{"compound": "hexagonal titanium carbide", "space_group": "P63/mmc, no. 194", "system": "-1% (10-10) biaxial strain", "method": "DFT (PBE)", "density of states within about 0.2 eV of the Fermi level [states/eV per atom]": 0.120}
{"compound": "monoclinic PtRuGeSi", "space_group": "P21, no. 4", "method": "DFT (PBEsol)", "formation energy [eV/atom]": -0.5}
{"compound": "trigonal Nb2B", "space_group": "P-3m1, no. 164", "method": "DFT (PBE)", "density of states within about 0.2 eV of the Fermi level [states/eV per atom]": 0.661, "mean Fermi velocity [10⁵ m/s]": 3.903}
{"compound": "Rb3CsCl3I", "space_group": "Pm-3m", "system": "-1% uniaxial strain along [110]", "method": "SevenNet-l3i5 (machine-learned potential)", "volume [Å³/atom]": 44}